DFT results

| Compound | Symmetry | System | Theory | Result |
|---|---|---|---|---|
| PtNiS4 | C2/m | - | LDA | average DOS within approximately ±0.2 eV of the Fermi level 0.369 states/eV per atom |
| CoNb | Pmma, No. 51 | - | mBEEF | average DOS within approximately ±0.4 eV of the Fermi level 0.962 states/eV per atom |
| ordered Ba$_2$AsCl$_{0.5}$Br$_{0.5}$ | P2/m, No. 10 | - | HSE06 | calculated band-gap energy 1.8 eV |
| In$_2$YCsI$_4$Br$_2$ | P1, No. 1 | +1% uniaxial deformation along [001] | PBEsol | mean atomic volume 44 A^3/atom |